Computed values

Zr3ZnN [Cmcm], (110) face, 12.7 Å thick by HSEsol => work function 3.25 eV
TiCoNiZn [F-43m], (110) face, 6.1 Å thick by r²SCAN+rVV10 => work function 4.65 eV
TiNbO4, (110) surface slab, ~7 Å slab cut parallel to {100} of the tetragonal parent structure, with Se occupying the outermost O sites by DFT-LDA => work function 5.47 eV
TaWSi [Ima2], (010) surface, 9.0 Å film by vdW-DF-cx => work function 3.74 eV
V8Pt [I4/mmm], (101) face, 11.4 Å thick by HSE06 hybrid DFT => work function 3.75 eV
V8Ru [I4/mmm], (101) face, 8.4 Å thick by HSE06 hybrid DFT => work function 3.85 eV
Nb2IrAl3, (10-10) surface slab, thickness: approx. 9 Å, indexing: ordered cell by DFT (PBEsol) => work function 3.98 eV
Zr2PdAl2 [P4/mbm], (100) face, 12.9 Å thick by DFT (PBEsol) => work function 3.56 eV
ScZr7 [Immm], (100) face, 7.8 Å thick by r2SCAN meta-GGA => work function 3.15 eV
La8AgGa2 [C2/m], (100) face, 18.1 Å thick by DFT (PBEsol) => work function 2.98 eV
Y4N3 [R-3m], (11-20) surface, 5.2 Å film by r²SCAN+D3(BJ)-ATM => work function 2.71 eV
Sc2C [P-3m1], (11-20) surface, 6.6 Å film by SOGGA => work function 2.95 eV
Au3Ag2In [Pmmn], (100) face, 9.6 Å thick by r2SCAN meta-GGA => work function 4.76 eV
Hf2AsP [P63/mmc], (11-20) surface, 5.5 Å film by HSE06 hybrid DFT => work function 3.95 eV
MnAuO3 [P2_1/m], (100) face, 17.8 Å thick by r²SCAN+rVV10 (remark: not the ground state) => work function 5.68 eV
Ta2AlO6 [P4_2/mnm], (100) face, 4.6 Å thick by HSE06 hybrid DFT (remark: doubtful) => work function 3.88 eV
LaRu2GeN [Cmcm], (100) surface, 5.9 Å film by DFT (PBEsol) => work function 3.96 eV
ordered PtSe1.5Te0.5 [P2/m], 2D sheet, N = 2 layers by rVV10 => work function 5.10 eV
RhPt [P4/nmm], (001) face, 7.7 Å thick by r²SCAN+SOC => work function 5.52 eV
Hf2Ta2NbC5 [I4/mmm], (001) face, 11.2 Å thick by r2SCAN meta-GGA (remark: doubtful) => work function 3.44 eV
YScAg4 [Cmmm], (100) face, 7.6 Å thick by HSE06 hybrid DFT => work function 3.74 eV
ordered Sc0.2In0.8N [I4/m], (100) face, 10.9 Å thick by DFT (PBEsol) => work function 4.42 eV
Fe3Pt2, (001) film, about 9 Å thick ({100} on the underlying cubic axes) by vdW-DF-cx+SOC => work function 4.65 eV
Au2GeBi2 [P-1], (100) surface, 7.9 Å film by HSE12s => work function 4.20 eV
Pd2Ni2Zn3 [R-3m], (10-11) face, 10.5 Å thick by r2SCAN meta-GGA => work function 4.22 eV
BaAu2GaAl [I-4m2], (100) face, 8.9 Å thick by DFT (PBEsol) => work function 3.54 eV
Mg3TaPd4 [P4/mmm], (110) face, 8.3 Å thick by r2SCAN meta-GGA => work function 4.14 eV
UB12 [Fm-3m], (001) surface, 11.1 Å film by rVV10 => work function 5.17 eV; vs lab value: UB12 (Fm-3m): work function 2.89 eV (extrapolated to 0 K from linear high-temperature dependence)
IrRh3 [I4/mmm], (100) face, 5.7 Å thick by DFT-LDA => work function 5.43 eV
Mg2Pd3Zn [P4/mmm], (101) face, 11.4 Å thick by DFT (PBEsol) => work function 3.81 eV
CoAl [P3m1], (11-20) face, 6.7 Å thick by r2SCAN meta-GGA => work function 4.29 eV
NbMoSi [P-62m], (10-10) face, 17.9 Å thick by DFT (PBEsol) => work function 4.40 eV